Computed values

## Hf2Zr2PtAu3 [I4mm]
DFT-r2SCAN results
ΔEf: -0.7 eV per atom

## Zn₃Cd₂Te₅ [R3m, #160], Se incorporated on the Te sublattice (Se(Te)) (site 4 of 5), 1-in-20 replacement
BEEF-vdW results
remark: doubtful: it includes the strain energy of another functional's geometry
substitutional energy: -0.2 eV

## CoRhScSi₂ [I4̄m2, #119], neutral Si antisite on the Co site (Si(Co)), periodic cell with 25 atoms
DFT-r2SCAN results
DOS within ~0.4 eV of EF: 0.460 states/eV per atom

## KRhTe2 [R-3m], neutral O interstitial, 28-atom cell
HISS results
theoretical largest gap near EF: 1.300 eV
theoretical E_LUMO − E_HOMO: 1.300 eV

## vacancy-ordered double perovskite cesium hexabromostannate(IV) [Fm3̄m, #225], (111) surface plane, film 18.7 angstroms in thickness
DFT-r2SCAN results
E_vac − E_CBM: 4.6 eV

## IrTiSr [P4/nmm, #129]
DFT-r2SCAN results
DOS within ~0.2 eV of EF: 1.056 states/eV per atom

## AlCo₈ [I4/mmm, #139]
EAM (force field) results
remark: without LO-TO splitting
highest Γ-point phonon frequency: 313 1/cm

## HfFeGe [I4/mmm], (001) surface, 6.6 Å film
BEEF-vdW results
work function: 3.6 eV

## Zr₃Hf₉N₅F [P1, #1], dopants far apart
DFT-r2SCAN results
minimum F–F separation: 6.114 Å

## TaSr₂O₄ [I4/mmm, #139], neutral missing O atom (v(O)) (next to 1 Ta), relative to the pure elements, supercell of 35 atoms
MACE-MPA-0 (machine-learned potential) results
formation enthalpy: 6.0 eV

## MoTa₃ [P2₁/m, #11], (010) surface plane, film 9.2 angstroms in thickness
DFT-HSE06 results
remark: doubtful: it includes the strain energy of another functional's geometry
surface formation energy: 2.8 J/m²

## YFe2GeP [I4mm], neutral Y vacancy, 25-atom cell
WC results
remark: doubtful: the average over energy may be far from the value at the Fermi level itself, and can even change the other way
DOS within ~0.4 eV of EF: 0.780 states/eV per atom

## Sn₂Al₃RuY₃ [P31m, #157]
r2SCAN+rVV10+SOC results
DOS within ~0.4 eV of EF: 0.313 states/eV per atom

## H₂HgNCl [Pmma, #51]
rVV10 results
length of lattice vector a: 6.879 Å
lattice constant b: 4.384 Å
c-axis lattice parameter: 5.112 Å

## Au₅Pd₆Fe [Cmmm, #65]
DFT-r2SCAN results
DOS within ~0.4 eV of EF: 0.565 states/eV per atom
DOS spin polarization near EF: -27.49 %
Hill-averaged shear modulus GH: 38.52 GPa
polycrystalline Young's modulus (Hill): 107.4 GPa
maximum atom-resolved spin moment: 3.654 μ_B
ν_VRH: 0.394

## OsBaF₆ [R3̄, #148], (112̄0) surface plane, film 3.7 angstroms in thickness
DFT-HSE06 results
E_vac − E_CBM: 4.1 eV